Computed values

formula; case; functional; remark; transition-state energy (relative to the separated reactants) [eV]; activation barrier (from the adsorbed state) [eV]; shift of the transition-state energy by the inhibitor (inhibited less uninhibited surface, each at its best site) [eV]; reaction energy (from the separated reactants to the adsorbed products) [eV]; reaction energy (from the separated reactants to the separated products) [eV]
amorphous HfO2 with 6.7 OH per nm²; "reaction O-H* + ZrCl4 → O-ZrCl3* + HCl at a full inhibitor layer of aniline (bound by aniline + OH* → C6H6N* + H2O; 4.2 per nm²), 1.19 nm² cell"; HSE06-D3(BJ)//r2SCAN+rVV10; "not checked against measurements; one patch of a glass that a learned potential made"; 0.51; 1.23; 2.37; -0.80; -0.51